Calculated properties

TiSiNbGe3 in C2, neutral Si-on-Nb antisite, 36-atom cell by r²SCAN → mean outward shift of the defect site's first shell of neighbours -0.006 Å, largest shift of a host atom 0.292 Å